Calculated properties

HSE06 on r2SCAN geometries gives an O atom (bonded to 1 In, 1 Ga and 1 Zn; 3.80 Å from the defect) at an O vacancy holding one H (charge +1; as H on metal; the missing O was bonded to 2 In and 2 Zn; nearest metals Zn at 1.9 Å, In at 2.0 Å, In at 2.4 Å, Zn at 2.5 Å and Zn at 3.8 Å) in glassy InGaZnO4 (remark: such values missed their lab check; a learned potential made the glass) a quadrupole coupling C_Q of ¹⁷O of 5.17 MHz.